Relaxed structures from a DFT study of As on In's site at the P core of the 90° Shockley partial in InP (F-43m)

They can include metastable forms and reference structures, such as a clean host or a free molecule. Learned potentials proposed many of the starting structures, and made any amorphous part.

The defect in the dipole's cell (AsIn287P288, charge -2), relaxed in r2SCAN:
576
Lattice="20.4103 -20.5032 0.021 22.9027 20.5032 -0.0398 0 0 16.707" pbc="T T T"
P 21.127 -7.263 0.002
P 28.292 -7.287 0.009
In 8.946 -6.365 0.008
In 23.537 -6.403 0.004
In 30.696 -6.443 0.034
P 30.71 -3.901 0.05
P 37.658 -3.902 0.016
P 8.846 -3.81 0.009
P 23.665 -3.846 -0.004
In 18.924 -2.977 0
In 26.072 -2.962 -0.003
P 19.366 -0.445 -0.004
In 29.234 0.33 0.011
In 1.11 0.423 0
In 8.187 0.404 0.032
P 22.091 2.989 -0.004
In 24.521 3.848 -0.001
In 17.388 3.911 0.001
P 24.617 6.409 -0.005
P 31.897 6.411 -0.015
P 17.447 6.455 0.011
In 27.046 7.242 -0.001
In 19.841 7.288 0
P 12.649 9.798 -0.002
P 19.842 9.839 0.009
P 27.061 9.811 -0.012
In 15.031 10.67 0.047
In 22.24 10.693 -0.009
In 29.477 10.679 -0.003
P 29.437 13.245 -0.024
P 22.178 13.251 -0.014
In 17.369 14.056 0.008
In 24.584 14.098 -0.025
In 19.608 17.503 -0.03
P 3.535 -0.444 0.063
In 31.929 3.824 0.061
P 14.978 13.221 0.121
In 14.549 0.599 0.199
In 33.03 -2.898 0.378
P 33.836 -0.36 0.797
In 12.06 0.598 1.463
P 35.954 -0.55 1.743
P 12.748 -3.713 1.926
In 12.668 -6.292 2.025
In 25.412 0.415 2.008
In 40.836 0.446 2.038
P 11.435 3.041 2.014
In 35.667 3.845 2.034
In 6.764 3.893 2.03
In 13.797 3.946 2.05
P 35.573 6.422 2.042
In 9.075 7.282 2.032
In 23.21 17.508 2.044
P 22.836 20.056 2.04
P 17.633 -17.504 2.076
In 20.039 -16.655 2.087
P 19.915 -14.101 2.086
P 27.092 -14.065 2.067
In 22.319 -13.258 2.088
In 15.079 -13.207 2.084
P 22.269 -10.705 2.088
P 29.454 -10.683 2.083
P 15.06 -10.638 2.083
In 24.667 -9.859 2.092
In 31.863 -9.881 2.1
In 10.216 -9.76 2.104
In 17.483 -9.798 2.09
P 24.671 -7.317 2.093
P 31.833 -7.349 2.116
P 10.228 -7.171 2.094
P 17.519 -7.237 2.097
In 27.072 -6.508 2.097
In 19.944 -6.394 2.094
P 27.074 -3.98 2.088
P 5.217 -3.82 2.101
P 20.088 -3.836 2.101
In 29.435 -3.157 2.128
In 36.444 -3.059 2.099
In 22.515 -2.966 2.088
In 7.64 -2.916 2.136
In 15.275 -2.922 2.059
P 30.165 -0.777 2.057
P 15.91 -0.437 2.119
P 22.95 -0.43 2.069
In 4.785 0.426 2.128
In 18.284 0.432 2.112
As 32.373 0.76 2.104
P 4.401 2.973 2.066
P 18.518 2.99 2.087
P 25.748 2.97 2.065
P 33.244 3.008 2.078
In 28.231 3.773 2.072
In 20.918 3.853 2.088
P 21.015 6.412 2.089
P 28.272 6.357 2.074
P 13.848 6.479 2.087
In 30.706 7.221 2.11
In 16.249 7.282 2.098
In 23.421 7.272 2.084
P 16.24 9.828 2.121
P 23.441 9.834 2.081
P 30.712 9.813 2.082
In 18.632 10.677 2.096
In 25.855 10.685 2.076
P 18.573 13.227 2.098
P 25.81 13.25 2.067
In 20.959 14.093 2.075
In 28.225 14.122 2.069
P 20.821 16.648 2.056
In 34.18 -6.418 2.236
P 7.239 -0.378 2.251
P 34.079 -3.873 2.45
P 12.324 -0.418 3.854
In 28.961 0.291 4.008
In 37.05 0.439 3.969
P 13.856 -7.175 4.147
In 11.64 -2.882 4.086
P 26.49 -0.468 4.128
P 39.554 -0.423 4.059
In 1.13 0.427 4.145
P 29.442 2.854 4.15
P 14.934 2.977 4.122
P 36.882 2.993 4.13
P 7.885 3.102 4.14
In 24.539 3.838 4.15
In 39.305 3.84 4.126
In 10.275 3.939 4.114
P 10.265 6.479 4.123
In 34.317 7.235 4.141
P 29.507 13.307 4.149
P 24.429 16.643 4.136
In 19.604 17.539 4.127
P 21.235 -17.524 4.174
In 23.633 -16.669 4.179
P 16.292 -14.096 4.168
P 23.511 -14.116 4.177
In 25.907 -13.263 4.174
In 18.706 -13.246 4.175
P 11.423 -10.674 4.182
P 18.678 -10.684 4.174
P 25.852 -10.716 4.179
In 28.252 -9.887 4.179
In 13.834 -9.761 4.165
In 21.089 -9.834 4.178
P 28.239 -7.355 4.19
P 21.125 -7.276 4.179
In 30.651 -6.585 4.221
In 16.306 -6.359 4.183
In 23.531 -6.412 4.181
In 9.025 -6.238 4.186
P 30.586 -4.088 4.2
P 23.65 -3.858 4.182
P 37.665 -3.878 4.184
P 16.423 -3.795 4.192
P 9.061 -3.631 4.194
In 3.929 -2.995 4.177
In 18.891 -2.959 4.183
In 26.057 -2.995 4.18
P 3.537 -0.451 4.169
P 19.361 -0.429 4.241
In 14.72 0.404 4.195
In 21.797 0.433 4.183
P 22.107 2.985 4.169
In 31.96 3.651 4.221
In 17.322 3.84 4.167
P 31.915 6.283 4.193
P 17.413 6.401 4.183
P 24.633 6.407 4.161
In 12.661 7.294 4.174
In 19.811 7.255 4.174
In 27.061 7.252 4.153
P 12.642 9.83 4.183
P 19.826 9.811 4.179
P 27.088 9.83 4.156
In 15.039 10.657 4.209
In 22.224 10.676 4.168
In 29.508 10.721 4.16
P 22.167 13.234 4.161
In 17.369 14.074 4.185
In 24.57 14.087 4.151
P 14.997 13.196 4.253
In 8.365 0.583 4.38
In 32.804 -2.952 4.541
P 32.068 -0.546 5.22
In 10.85 0.588 5.652
P 30.05 -0.706 6.098
P 36.088 -0.486 6.126
In 40.815 0.431 6.141
P 15.052 -10.655 6.248
In 25.383 0.433 6.227
P 11.442 3.035 6.177
P 25.73 2.981 6.242
In 28.2 3.79 6.199
In 13.832 3.861 6.226
P 13.843 6.417 6.243
P 28.261 6.368 6.239
P 35.564 6.401 6.234
In 30.695 7.222 6.248
In 9.074 7.269 6.226
In 23.418 7.257 6.246
P 30.709 9.811 6.245
In 25.85 10.668 6.241
P 25.799 13.231 6.236
In 20.957 14.098 6.244
In 28.212 14.098 6.229
P 20.815 16.656 6.216
In 23.206 17.517 6.221
P 22.85 20.069 6.191
P 17.618 -17.516 6.258
In 20.029 -16.666 6.263
P 19.909 -14.107 6.266
P 27.089 -14.075 6.277
In 22.316 -13.259 6.267
In 15.073 -13.225 6.254
P 22.272 -10.702 6.269
P 29.453 -10.693 6.271
In 31.857 -9.883 6.302
In 10.215 -9.771 6.267
In 17.476 -9.814 6.26
In 24.671 -9.846 6.263
P 31.844 -7.354 6.321
P 17.52 -7.254 6.257
P 24.683 -7.298 6.272
P 10.226 -7.181 6.271
In 27.085 -6.48 6.276
In 19.943 -6.404 6.266
In 12.664 -6.298 6.259
P 5.195 -3.851 6.255
P 27.125 -3.939 6.285
P 20.085 -3.849 6.264
P 12.735 -3.713 6.268
In 29.519 -3.187 6.291
In 22.509 -2.979 6.27
In 36.461 -3.03 6.261
In 7.605 -2.925 6.258
In 15.241 -2.908 6.302
P 6.994 -0.436 6.311
P 22.958 -0.445 6.265
In 4.625 0.418 6.291
In 18.124 0.439 6.313
P 4.39 2.976 6.253
P 18.495 2.986 6.26
In 20.908 3.839 6.25
In 35.641 3.83 6.254
In 6.764 3.88 6.256
P 21.008 6.402 6.26
In 16.233 7.265 6.271
P 16.232 9.816 6.294
P 23.435 9.821 6.252
In 18.628 10.662 6.265
P 18.576 13.212 6.261
In 34.223 -6.496 6.375
P 15.661 -0.372 6.419
P 33.249 2.903 6.391
P 34.144 -3.966 6.46
In 33.752 0.374 6.832
P 10.577 -0.435 8.029
In 29.068 0.389 8.238
In 37.336 0.392 8.155
P 16.283 -14.092 8.349
In 25.902 -13.207 8.348
In 13.838 -9.803 8.343
P 13.886 -7.23 8.323
In 16.325 -6.394 8.35
P 37.667 -3.92 8.341
P 16.473 -3.84 8.348
In 11.262 -2.904 8.257
P 39.738 -0.451 8.273
P 19.366 -0.448 8.349
P 26.583 -0.444 8.297
In 1.114 0.422 8.347
In 21.778 0.439 8.332
P 29.397 2.939 8.313
P 36.886 2.935 8.328
P 7.943 2.977 8.321
P 22.093 2.988 8.342
P 15.014 3.11 8.338
In 24.524 3.846 8.327
In 39.292 3.848 8.314
In 10.303 3.89 8.277
P 10.264 6.435 8.306
P 24.616 6.407 8.339
In 12.664 7.247 8.333
In 27.046 7.235 8.328
In 34.308 7.24 8.322
In 19.84 7.288 8.35
P 27.06 9.805 8.333
In 22.237 10.691 8.34
In 29.478 10.667 8.333
P 22.173 13.249 8.334
P 29.436 13.235 8.324
In 24.58 14.095 8.325
P 24.445 16.653 8.308
In 19.615 17.495 8.315
P 21.231 -17.525 8.351
In 23.625 -16.663 8.358
P 23.519 -14.104 8.355
In 18.701 -13.242 8.354
P 11.415 -10.673 8.362
P 18.672 -10.679 8.354
P 25.875 -10.66 8.354
In 21.087 -9.827 8.357
In 28.28 -9.825 8.354
P 21.125 -7.267 8.36
P 28.299 -7.276 8.365
In 8.944 -6.369 8.359
In 23.535 -6.404 8.362
In 30.705 -6.445 8.397
P 30.775 -3.893 8.394
P 8.844 -3.814 8.362
P 23.666 -3.846 8.366
In 3.953 -2.985 8.351
In 18.917 -2.98 8.357
In 26.075 -2.971 8.367
P 3.538 -0.446 8.414
In 8.187 0.402 8.386
In 31.879 3.751 8.403
In 17.388 3.915 8.352
P 31.889 6.342 8.359
P 17.444 6.46 8.362
P 12.652 9.785 8.352
P 19.837 9.84 8.357
In 15.04 10.642 8.393
P 14.993 13.185 8.449
In 17.376 14.039 8.351
In 33.177 -3.072 8.631
In 14.55 0.599 8.55
P 33.951 -0.617 9.284
In 12.061 0.596 9.815
P 36.025 -0.629 10.116
P 12.745 -3.716 10.278
P 17.637 -17.508 10.427
In 20.043 -16.65 10.439
P 19.921 -14.095 10.438
P 27.092 -14.066 10.421
In 15.029 -13.27 10.439
In 22.326 -13.243 10.441
P 15.034 -10.687 10.438
P 22.288 -10.686 10.441
P 29.453 -10.686 10.438
In 17.46 -9.825 10.444
In 24.688 -9.823 10.445
P 24.717 -7.27 10.446
P 10.225 -7.175 10.445
In 19.935 -6.404 10.45
In 27.12 -6.424 10.448
In 12.665 -6.295 10.377
P 27.22 -3.87 10.445
P 5.214 -3.821 10.45
In 22.506 -2.969 10.448
In 15.271 -2.922 10.412
P 30.031 -0.508 10.399
P 22.925 -0.429 10.431
In 25.368 0.439 10.375
In 40.857 0.444 10.377
P 4.404 2.972 10.419
P 11.437 3.039 10.368
P 18.52 2.993 10.439
P 25.719 2.986 10.421
In 35.541 3.71 10.409
In 28.184 3.807 10.421
In 6.766 3.892 10.383
In 13.799 3.943 10.403
In 20.921 3.854 10.438
P 35.511 6.315 10.403
P 21.015 6.414 10.44
P 28.253 6.38 10.426
P 13.851 6.475 10.441
In 30.685 7.234 10.448
In 9.074 7.278 10.387
In 23.423 7.269 10.432
P 23.438 9.832 10.431
P 30.706 9.82 10.427
In 25.854 10.679 10.423
P 25.808 13.245 10.416
In 20.96 14.087 10.429
In 28.221 14.121 10.414
P 20.82 16.641 10.408
In 23.211 17.503 10.397
P 22.85 20.053 10.39
In 31.863 -9.901 10.454
In 10.213 -9.764 10.452
P 31.844 -7.37 10.47
P 17.508 -7.257 10.452
P 20.08 -3.843 10.458
In 36.504 -3.144 10.463
In 29.624 -3.048 10.47
In 7.638 -2.917 10.488
P 15.91 -0.438 10.471
In 4.786 0.425 10.48
In 18.284 0.435 10.463
In 16.251 7.281 10.456
P 16.239 9.827 10.484
In 18.633 10.672 10.451
P 18.572 13.223 10.452
In 34.221 -6.525 10.592
P 7.239 -0.379 10.604
P 33.032 2.877 10.558
P 34.151 -3.994 10.769
In 32.346 0.402 11.001
P 12.324 -0.417 12.206
In 37.123 0.43 12.324
In 11.638 -2.88 12.437
P 39.598 -0.434 12.403
In 28.846 0.41 12.448
P 21.244 -17.522 12.522
In 23.64 -16.663 12.53
P 16.287 -14.099 12.52
P 23.517 -14.109 12.528
In 25.911 -13.253 12.526
In 18.705 -13.245 12.524
P 11.42 -10.671 12.533
P 18.68 -10.684 12.526
P 25.859 -10.702 12.531
In 28.256 -9.871 12.53
In 13.832 -9.764 12.515
In 21.093 -9.829 12.529
P 21.136 -7.271 12.53
P 28.246 -7.333 12.539
P 13.854 -7.178 12.498
In 16.303 -6.361 12.534
In 23.543 -6.402 12.531
In 9.024 -6.234 12.536
P 30.638 -4.069 12.548
P 16.417 -3.797 12.544
P 23.677 -3.847 12.529
P 9.06 -3.628 12.545
In 3.929 -2.997 12.53
In 18.883 -2.958 12.536
In 26.088 -2.986 12.53
P 3.54 -0.453 12.523
P 26.445 -0.441 12.506
In 1.135 0.428 12.499
In 14.721 0.405 12.547
In 21.786 0.439 12.548
P 29.37 2.94 12.538
P 14.936 2.977 12.477
P 22.102 2.99 12.526
P 36.868 2.977 12.473
P 7.886 3.101 12.493
In 17.325 3.842 12.521
In 24.531 3.847 12.521
In 39.299 3.842 12.465
In 10.277 3.937 12.467
P 17.414 6.402 12.542
P 24.627 6.413 12.519
P 10.267 6.477 12.476
In 34.313 7.241 12.495
In 12.664 7.289 12.528
In 19.814 7.255 12.53
In 27.054 7.258 12.52
P 12.648 9.824 12.538
P 19.826 9.812 12.536
P 27.084 9.835 12.511
In 22.226 10.674 12.523
In 29.499 10.737 12.504
P 22.167 13.233 12.517
P 29.503 13.319 12.497
In 24.572 14.084 12.504
P 24.428 16.641 12.49
In 19.621 17.525 12.491
In 30.659 -6.586 12.56
P 37.682 -3.899 12.576
P 19.353 -0.428 12.596
In 31.859 3.784 12.633
P 31.882 6.367 12.562
In 15.046 10.647 12.585
In 17.381 14.053 12.552
In 8.365 0.582 12.734
P 15.005 13.188 12.656
In 32.929 -3.12 12.861
P 32.253 -0.633 13.466
In 10.85 0.588 14.005
P 30.201 -0.627 14.358
P 36.163 -0.479 14.459
In 40.826 0.435 14.502
P 11.443 3.036 14.531
P 22.857 20.069 14.545
P 17.627 -17.511 14.591
In 20.038 -16.66 14.607
P 19.917 -14.101 14.614
P 27.092 -14.072 14.627
In 22.322 -13.251 14.617
In 15.086 -13.21 14.61
P 22.282 -10.692 14.619
P 29.457 -10.686 14.618
P 15.058 -10.643 14.599
In 31.862 -9.873 14.649
In 10.216 -9.755 14.618
In 17.483 -9.807 14.612
In 24.681 -9.83 14.616
P 24.703 -7.279 14.622
P 10.227 -7.168 14.621
P 17.524 -7.248 14.607
In 19.948 -6.4 14.615
In 27.107 -6.447 14.631
In 12.666 -6.291 14.61
P 27.18 -3.898 14.627
P 5.195 -3.849 14.61
P 20.089 -3.845 14.609
P 12.734 -3.708 14.62
In 29.58 -3.122 14.623
In 22.513 -2.975 14.615
In 36.461 -3.031 14.642
In 7.606 -2.923 14.612
P 22.954 -0.441 14.624
In 4.624 0.419 14.646
In 25.377 0.44 14.639
P 4.391 2.978 14.606
P 18.495 2.986 14.615
P 25.718 2.99 14.618
In 20.907 3.842 14.611
In 28.18 3.807 14.641
In 6.765 3.882 14.608
In 13.833 3.861 14.58
In 35.662 3.868 14.598
P 13.844 6.417 14.6
P 21.009 6.404 14.617
P 28.252 6.386 14.614
P 35.573 6.43 14.585
In 9.076 7.274 14.576
In 16.234 7.265 14.632
In 23.419 7.26 14.609
In 30.667 7.289 14.626
P 23.437 9.823 14.609
P 30.698 9.861 14.598
In 18.632 10.66 14.627
In 25.852 10.67 14.601
P 18.58 13.211 14.634
P 25.8 13.233 14.592
In 20.961 14.096 14.604
In 28.213 14.1 14.585
P 20.82 16.655 14.585
In 23.211 17.517 14.578
P 31.847 -7.339 14.666
In 15.24 -2.905 14.655
P 6.993 -0.435 14.667
In 18.12 0.44 14.67
P 33.243 2.988 14.705
P 16.235 9.816 14.669
In 34.214 -6.449 14.762
P 15.658 -0.37 14.773
P 34.122 -3.901 14.937
In 33.881 0.526 15.068
P 10.577 -0.433 16.383
In 37.342 0.422 16.535
In 11.264 -2.902 16.612
P 26.66 -0.454 16.639
P 39.737 -0.443 16.627
In 10.303 3.894 16.629
P 21.227 -17.524 16.703
In 23.622 -16.664 16.71
P 16.303 -14.074 16.7
P 23.517 -14.106 16.707
In 18.717 -13.23 16.704
In 25.901 -13.211 16.699
P 18.68 -10.669 16.705
P 25.872 -10.666 16.706
P 11.424 -10.638 16.711
In 13.849 -9.781 16.694
In 21.093 -9.822 16.706
In 28.279 -9.832 16.703
P 13.893 -7.212 16.674
In 16.333 -6.384 16.7
P 16.478 -3.832 16.699
In 3.957 -2.983 16.708
In 21.777 0.439 16.694
P 29.467 2.911 16.683
P 7.943 2.98 16.675
P 36.928 2.973 16.654
P 15.013 3.11 16.693
In 39.326 3.866 16.65
P 10.264 6.44 16.658
In 12.664 7.258 16.686
In 34.322 7.282 16.676
P 24.449 16.656 16.666
